- K4Mg4As2BiSb [I4mm]: GGA-PBEsol E_f -0.60 eV atom⁻¹
- C22H14N2O2S [C2/c], +0.8% biaxial strain in the (100) plane: HSE06+D3(BJ) theoretical VBM–CBM gap 2.46 eV
- C4H5N3Te [P-1]: HSE06+D3(BJ) E_f 0.08 eV atom⁻¹
- BaLaPd2P2 [P-3m1], -1.2% biaxial strain in the (0001) plane: r²SCAN strain component in the direction normal to (0001) 0.814 %
- Ti8FeCo3In4 [P1], at 4 GPa: r²SCAN cell parameter a 6.114 angstrom, b 6.352 angstrom, c 7.532 angstrom, crystallographic density D_x 6.918 g/cc, mean nearest-neighbor separation 2.430 angstrom, shortest bond length from In to its first coordination sphere 2.662 angstrom
- Cs2PdO2 [Immm]: GGA-PBEsol volume per atom 19.6 Å^3/atom
- TaNbCo [P4/nbm]: GGA-PBEsol volume per atom 15.1 Å^3/atom
- Sc9Al3N2 [P-3m1]: r²SCAN cell parameter a 6.259 angstrom, c 7.684 angstrom, crystallographic density D_x 3.272 g/cc, mean nearest-neighbor separation 2.392 angstrom, shortest bond length from Sc to its first coordination sphere 2.186 angstrom, maximum first-shell bond length around scandium 2.204 angstrom
- CoAu2Ni2 [I4mm]: HSE06 net spin moment 0.75 μB/atom
- LiLa2FeO6 [R-3], -1.5% uniaxial strain along [0001]: LDA+U (remark: not the ground state) hole conductivity effective mass (directional harmonic mean) 1.225 m_e, maximum local spin moment 2.514 Bohr magnetons, E(ε) − E(0) 1.750 meV per atom, uniaxial stress (tension positive) -3.531 GPa
- PbCdSn2TeSe3 [Fmmm]: r²SCAN E_f -0.47 eV atom⁻¹
- ScCr5 [C2/m]: HSE06 theoretical VBM–CBM gap 0.00 eV
- Cr2AgS4 [Fd-3m], spins tetrahedral: GGA-PBEsol theoretical VBM–CBM gap 0.00 eV
- MgYRh2Sn2 [P-3m1]: GGA-PBEsol bulk modulus K 99 GPa
- BeRuSi [I4mm]: GGA-PBEsol elastic constant C44 198.4 GPa, ν_H 0.195, longitudinal wave velocity of the polycrystalline aggregate 8.175 km s⁻¹, transverse elastic wave velocity in the polycrystal 5.034 km s⁻¹, elastic Debye temperature θ_D 742.4 K
- UCo3 [R-3m], +3% biaxial strain in the (0001) plane: r²SCAN DOS within ~0.4 eV of E_F 1.558 states/eV per atom, E(ε) − E(0) 29.33 meV per atom, direction-averaged in-plane stress σ_ip (positive for tension) 11.41 GPa
- ScZrP2 [Fd-3m]: AM05 DOS within ~0.4 eV of E_F 0.365 states/eV per atom
- Bi8Te3 [R-3m], at 2 GPa: GGA-PBEsol volume per atom 32.6 Å^3/atom
- HfMoWN3 [Imm2]: r2SCAN+SOC DOS within ~0.2 eV of E_F 0.497 states/eV per atom
- Hf2Mn4Al3 [P-3m1]: PET-OMat-S (machine-learned potential) elastic constant C44 48.12 GPa, ν_H 0.314, longitudinal wave velocity of the polycrystalline aggregate 5.172 km s⁻¹, transverse elastic wave velocity in the polycrystal 2.693 km s⁻¹, elastic Debye temperature θ_D 370.1 K
- AuCl3 [P21/c], at 8 GPa: TM theoretical VBM–CBM gap 1.03 eV
- Sc2MnFeIr2Al2 [P-4m2]: rVV10 E_f -0.60 eV atom⁻¹
- Al2CS [P-4m2]: HSE06 CBM effective mass 0.26 m_e
- S [Cmme]: optB88-vdW CBM effective mass 0.19 m_e